Q: What does GGA-PBEsol give for the (110) surface of Fe3Ni2 in C2/m (11.2 Å film)?
A: The work function is 4.78 eV.